RPBE ΔSCF on r2SCAN+rVV10 geometries predicts that a surface Rh atom (bonded to 9 Rh, and to S of the adsorbate; 0.1 Å above the adsorbate-free surface's top heavy atom; one of 2 alike) beside intact adsorbed EtSH on clean Rh(111) (θ = 1.01 nm⁻²) (remark: its lab check passed, but had no case like this; at best metastable, as a reacted form is lower) has a Rh 3d5/2 core-electron binding energy (CEBE) from EF on a scale anchored to one measured line of 307.08 eV and a ΔEB(Rh 3d5/2) relative to the substrate line of -0.14 eV.